Computed values

Calculations on one He atom in amorphous HfO2 (at one cell's bottleneck, in a ring of 4 Hf and 4 O atoms, centred 1.89 Å from the nearest atom of the undisturbed glass, closest contact He to O 2.09 Å) with r2SCAN+rVV10 (remark: a learned potential made the glass; the top is approximate, as no saddle converged) yield a length of the hop over the barrier of 5.4 Å, a largest net move of an atom of the glass in the hop over the barrier of 0.3 Å, a barrier of that single hop from its shallower side (at coarser settings) of 0.82 eV and a barrier of that single hop from its deeper side (at coarser settings) of 0.83 eV.
Calculations on a recoiling Si atom in Si (space group Fd-3m) (bonded to 4 Si, 144-atom cell at 0 K, kicked along [-0.46 -1 -0.53], 60° from pointing at a bonded neighbour, on a line that passes 0.8 Å from the Si atom 4.4 Å ahead, one trajectory after a recoil of 13.1 eV) with r2SCAN molecular dynamics yield a potential energy over the perfect crystal's (at 37.62 fs) of 8.92 eV and a potential energy over the perfect crystal's (at 55.17 fs) of 9.54 eV.
Calculations on Al on Ga's site next to interstitial N in wurtzite GaN (space group P63mc) (charge -1, C1 symmetry, local vibrational mode: the 2nd highest of 8) with PBEsol at r2SCAN's lattice yield a harmonic wavenumber of 786 cm-1.
With PBEsol, we obtain for the band of the O-H stretch of hydrogen-bonded OH bonded to Si (one mode per cell) at the reacting site after the step Mo(CO)6 → Mo(CO)5* + CO on α-cristobalite SiO2(101) with 4.9 single silanols per nm² (1.6 nm² cell) (remark: not checked against measurements; the product may have lower forms) an infrared intensity (per cell, field normal to the surface) of 270 km/mol.
With r2SCAN ΔSCF on r2SCAN+rVV10 geometries, we obtain for a surface Al atom (bonded to 3 O, and to C of the adsorbate; 0.6 Å above the adsorbate-free surface's top heavy atom) beside reacted ZnMe2 (split into CH3Zn (on O) and CH3 (on Al)) on bare α-Al2O3(0001) (coverage 0.73 per nm²) (remark: its lab check passed, but had no case like this; its calibration, in a metal, may not carry over; other products may be lower) a core-level Al 2p3/2 binding energy (from the vacuum level of the adsorbate-free surface, calibrated to one measured line) of 77.30 eV.
Calculations on the reaction OH(surface) + HF(g) → F(surface) + H2O(g) on OH-terminated a-InGaZnO4 (rearranged) after substitution of F for 6.9 OH per nm² (1.16 nm² cell) with r2SCAN+rVV10 (remark: not checked against measurements; one patch of a glass that a learned potential made) yield a mean reaction energy (from zero up to this coverage) of -0.14 eV and a mean reaction energy (from 5.2 per nm² up to this coverage) of 0.01 eV.
Calculations on Gd replacing C in 4H-silicon carbide (on the 2a site with 4 Si neighbours at a mean 1.89 Å) with DD-RSH-CAM (remark: a further charge may be stable; this method missed its lab check) yield a lowest stable charge of -1 e.
Calculations on Ti adatom on free-standing DV-graphene with 4 rim C atoms exchanged for O with r2SCAN+rVV10 (remark: not checked against measurements; leaving the opening costs more) yield a barrier to pass through the sheet from where it lands of 0.36 eV.
Calculations on the aqueous cleavage of the Si-Si bond of Si(BH3⁻)(SiH3)(OH)-SiH3 (a cluster model of silicon with boron) by OH⁻ (3 further explicit waters, etchant at 1 mol/L, associative path) with ωB97M-V/C-PCM//B3LYP-D4 (remark: this method missed its lab check; in ωB97M-V/SMD it lies below a neighboring minimum, so is no barrier from that side; continuum solvation is poor at so high a charge) yield a Gibbs energy of the second transition state relative to the separated reactants (Si-Si breaks, 25 °C) of 55.6 kJ/mol.
Calculations on the reaction AlHBr2* → AlHBr* + Br* on Al-terminated Al3Ti(110) with rev-vdW-DF2 yield a Al-Br distance in the transition state (breaking bond) of 3.06 Å, a magnitude of the transition state's imaginary frequency (rigid slab) of 40 cm-1, a net Bader charge on the adsorbate in the transition state of -1.35 e and a zero-point correction to the forward barrier of -0.02 eV.
With PBE0-D3(BJ)/SMD//B3LYP-D4 with no outer waters and a literature proton hydration energy, we obtain for the aqueous equilibrium [Sb(OH)3] + NO3⁻ + H2O + H⁺ ⇌ [Sb(NO3)(OH)2(H2O)2] (ligand, in any protonation state: nitrate) (remark: not checked against measurements, and ωB97M-V/SMD's mean absolute error on binding constants is 8.1 log units) a log10 of the equilibrium constant at 25 °C of -4.5.
With LDA, we obtain for Hf0.5Zr0.5O2 (polar orthorhombic Pca2₁) doped with Mg on 3.12% of the cation sublattice and charge-balanced by vacancies on 1.56% of O sites ((111) film at -1% biaxial strain, one quasi-random Zr16Hf15MgO63 cell, uniform polarization reversal with the polar and spacer layers swapping roles) (remark: not checked against measurements) a switching barrier of 53.4 meV per formula unit, an energy of the reversed state relative to the start, with the dopants left in place of 24.3 meV per formula unit and a spontaneous polarization (half the charge switched along c) of 54.4 μC/cm².